Computed values

Within ωB97M-V/C-PCM//B3LYP-D4 with no outer waters and a literature proton hydration energy, the aqueous-phase deprotonation step [TiO(C3H2O4)(H2O)3] → [Ti(C3H2O4)(OH)3(H2O)]⁻ + H⁺ (ligand, in any protonation state: malonate) (remark: the same calculation in ωB97M-V/SMD missed its lab check) is found to have a −log Ka at 25 °C of -2.1.

Within ωB97M-V/SMD//B3LYP-D4 with no outer waters and a literature proton hydration energy, the aqueous equilibrium [WO(OH)2(H2O)3]⁺ ⇌ [WO(OH)3(H2O)2] + H⁺ (remark: this method missed its lab check; the method's mean absolute error on like measurements is 4.1 log units) is found to have a −log Ka at 25 °C of -2.3 and a standard reaction Gibbs energy at 25 °C of -12.9 kJ/mol.

Within r²SCAN-D4/SMD//B3LYP-D4 with no outer waters and a literature proton hydration energy, the conversion of [MoO(O2)2(H2O)2] to [MoO(O2)2(OH)]⁻ in water by H⁺ dissociation coupled with H2O elimination (ligand, in any protonation state: peroxide) (remark: the same calculation in ωB97M-V/SMD missed its lab check; the method's mean absolute error on like measurements is 4.0 log units) is found to have a −log Ka at 25 °C of -2.4.

Within ωB97M-V/SMD//B3LYP-D4 with 12 explicit outer waters plus a DLPNO-CCSD(T) correction found without them, H⁺ release from [Au(NH3)2(H2O)2]³⁺ to form [Au(NH3)2(OH)(H2O)]²⁺ in aqueous solution (remark: the same calculation in ωB97M-V/SMD missed its lab check; the method's mean absolute error on like measurements is 1.9 log units; a structure keeps a stray imaginary mode) is found to have a −log Ka at 25 °C of -2.9.

Within r²SCAN-D4/SMD//B3LYP-D4 with no outer waters and a literature proton hydration energy, the aqueous deprotonation reaction [La(OH)2(H2O)5]⁺ → [La(OH)3(H2O)4] + H⁺ (remark: the same calculation in ωB97M-V/SMD missed its lab check; the method's mean absolute error on like measurements is 4.0 log units) is found to have a −log Ka at 25 °C of 14.4.

Within r²SCAN-D4/SMD//B3LYP-D4 with 12 explicit outer waters, the acid dissociation [Mn(NH3)2(H2O)4]²⁺ ⇌ [Mn(NH3)2(OH)(H2O)3]⁺ + H⁺ in water (remark: the same calculation in ωB97M-V/SMD missed its lab check; the method's mean absolute error on like measurements is 2.6 log units) is found to have a −log Ka at 25 °C of 5.5.

Within PBE0-D3(BJ)/SMD//B3LYP-D4 with 12 explicit outer waters, the acid dissociation [Cu(C2H8N2)(H2O)3]²⁺ ⇌ [Cu(C2H8N2)(OH)(H2O)2]⁺ + H⁺ in water (ligand, in any protonation state: ethylenediamine) (remark: the same calculation in ωB97M-V/SMD missed its lab check; the method's mean absolute error on like measurements is 2.2 log units) is found to have a −log Ka at 25 °C of 6.2.

Within r²SCAN-D4/SMD//B3LYP-D4 with no outer waters and a literature proton hydration energy, the aqueous deprotonation reaction [Al(C6H6O7)(H2O)3]⁺ → [Al(C6H5O7)(H2O)3] + H⁺ (ligand, in any protonation state: citrate) (remark: the same calculation in ωB97M-V/SMD missed its lab check; the method's mean absolute error on like measurements is 4.0 log units) is found to have a −log Ka at 25 °C of -0.6.

Within r²SCAN-D4/SMD//B3LYP-D4 with no outer waters and a literature proton hydration energy, the aqueous ionization of [Cu(C2H7O7P2)(H2O)4]⁺ to [Cu(C2H6O7P2)(H2O)3] and H⁺ accompanied by H2O loss (ligand, in any protonation state: 1-hydroxyethane-1,1-diphosphonate) (remark: the same calculation in ωB97M-V/SMD missed its lab check; the method's mean absolute error on like measurements is 4.0 log units) is found to have a −log Ka at 25 °C of -4.2.

H⁺ release from [Au(NH3)(H2O)3]³⁺ to form [Au(NH3)(OH)(H2O)2]²⁺ in aqueous solution was studied in ωB97M-V/SMD//B3LYP-D4 with no outer waters and a literature proton hydration energy (remark: this method missed its lab check; the method's mean absolute error on like measurements is 4.1 log units), where its −log Ka at 25 °C equals -17.0 and its standard reaction Gibbs energy at 25 °C equals -96.8 kJ/mol.

the aqueous deprotonation reaction [SnCl(H2O)3]⁺ → [SnCl(OH)(H2O)2] + H⁺ was studied in ωB97M-V/SMD//B3LYP-D4 with no outer waters and a literature proton hydration energy (remark: this method missed its lab check; the method's mean absolute error on like measurements is 4.1 log units), where its −log Ka at 25 °C equals 1.4 and its standard reaction Gibbs energy at 25 °C equals 8.0 kJ/mol.

Within r²SCAN-D4/SMD//B3LYP-D4 with no outer waters and a literature proton hydration energy, the aqueous-phase deprotonation step [As(OH)3] → [AsO(OH)2]⁻ + H⁺ (remark: the same calculation in ωB97M-V/SMD missed its lab check; the method's mean absolute error on like measurements is 4.0 log units) is found to have a −log Ka at 25 °C of 14.3.

the aqueous equilibrium [Cu(NO3)(H2O)5]⁺ ⇌ [Cu(NO3)(OH)(H2O)3] + H2O + H⁺ (ligand, in any protonation state: nitrate) was studied in ωB97M-V/SMD//B3LYP-D4 with no outer waters and a literature proton hydration energy (remark: this method missed its lab check; the method's mean absolute error on like measurements is 4.1 log units), where its −log Ka at 25 °C equals 3.6 and its standard reaction Gibbs energy at 25 °C equals 20.4 kJ/mol.

Within ωB97M-V/SMD//B3LYP-D4 with no outer waters and a literature proton hydration energy, the dissociation equilibrium [Zn(NH3)2(H2O)4]²⁺ ⇄ H⁺ + [Zn(NH3)2(OH)(H2O)2]⁺ + H2O in aqueous medium (remark: this method missed its lab check; the method's mean absolute error on like measurements is 4.1 log units) is found to have a −log Ka at 25 °C of 5.5 and a standard reaction Gibbs energy at 25 °C of 31.6 kJ/mol.

the dissociation equilibrium [Cd(H2O)7]²⁺ ⇄ H⁺ + [Cd(OH)(H2O)5]⁺ + H2O in aqueous medium was studied in r²SCAN-D4/SMD//B3LYP-D4 with no outer waters and a literature proton hydration energy (remark: the same calculation in ωB97M-V/SMD missed its lab check; the method's mean absolute error on like measurements is 4.0 log units), where its −log Ka at 25 °C equals 9.4.

the aqueous equilibrium [InF3(H2O)3] ⇌ [InF3(OH)(H2O)2]⁻ + H⁺ was studied in PBE0-D3(BJ)/SMD//B3LYP-D4 with 12 explicit outer waters (remark: the same calculation in ωB97M-V/SMD missed its lab check; the method's mean absolute error on like measurements is 2.2 log units), where its −log Ka at 25 °C equals 7.8.

Within ωB97M-V/SMD//B3LYP-D4 with 12 explicit outer waters, the aqueous-phase conversion of [CdF3(H2O)3]⁻ to [CdF3(OH)(H2O)2]²⁻ with release of H⁺ (remark: this method missed its lab check; the method's mean absolute error on like measurements is 1.6 log units) is found to have a −log Ka at 25 °C of 12.6 and a standard reaction Gibbs energy at 25 °C of 71.9 kJ/mol.

the aqueous equilibrium C4H6O6 ⇌ C4H5O6⁻ + H⁺ (ligand, in any protonation state: L-tartrate) was studied in ωB97M-V/SMD//B3LYP-D4 with 12 explicit outer waters (remark: the method's mean absolute error on like measurements is 1.1 log units), where its −log Ka at 25 °C equals 1.2 and its standard reaction Gibbs energy at 25 °C equals 6.6 kJ/mol.

Within LC-ωPBE-D3(BJ)/SMD//B3LYP-D4 with no outer waters and a literature proton hydration energy, the aqueous equilibrium [Co(C3H4N2)(H2O)5]³⁺ ⇌ [Co(C3H4N2)(OH)(H2O)4]²⁺ + H⁺ (ligand, in any protonation state: pyrazole) (remark: the same calculation in ωB97M-V/SMD missed its lab check; the method's mean absolute error on like measurements is 4.1 log units) is found to have a −log Ka at 25 °C of -4.8.

Within LC-ωPBE-D3(BJ)/SMD//B3LYP-D4 with no outer waters and a literature proton hydration energy, the aqueous ionization of [Cu(CH2N5)(H2O)5]⁺ to [Cu(CH2N5)(OH)(H2O)3] and H⁺ accompanied by H2O loss (ligand, in any protonation state: 5-aminotetrazolate) (remark: the same calculation in ωB97M-V/SMD missed its lab check; the method's mean absolute error on like measurements is 4.1 log units) is found to have a −log Ka at 25 °C of 6.5.

the aqueous equilibrium [P(OH)4]⁺ ⇌ [PO(OH)3] + H⁺ was studied in r²SCAN-D4/SMD//B3LYP-D4 with no outer waters and a literature proton hydration energy (remark: the same calculation in ωB97M-V/SMD missed its lab check; the method's mean absolute error on like measurements is 4.0 log units), where its −log Ka at 25 °C equals -10.7.

the acid dissociation [Ru(H2PO4)(H2O)5]²⁺ ⇌ [Ru(HPO4)(H2O)5]⁺ + H⁺ in water (ligand, in any protonation state: phosphate) was studied in r²SCAN-D4/SMD//B3LYP-D4 with no outer waters and a literature proton hydration energy (remark: the same calculation in ωB97M-V/SMD missed its lab check; the method's mean absolute error on like measurements is 4.0 log units), where its −log Ka at 25 °C equals -4.0.

the aqueous equilibrium [ZnF3(H2O)2]⁻ ⇌ [ZnF3(OH)]²⁻ + H2O + H⁺ was studied in ωB97M-V/SMD//B3LYP-D4 with no outer waters and a literature proton hydration energy (remark: this method missed its lab check; the method's mean absolute error on like measurements is 4.1 log units), where its −log Ka at 25 °C equals 9.3 and its standard reaction Gibbs energy at 25 °C equals 53.2 kJ/mol.

the aqueous-phase conversion of [WO3(H3SiO4)]⁻ to [WO3(H2SiO4)]²⁻ with release of H⁺ (ligand, in any protonation state: silicate) was studied in ωB97M-V/SMD//B3LYP-D4 with no outer waters and a literature proton hydration energy (remark: this method missed its lab check; the method's mean absolute error on like measurements is 4.1 log units), where its −log Ka at 25 °C equals 12.7 and its standard reaction Gibbs energy at 25 °C equals 72.7 kJ/mol.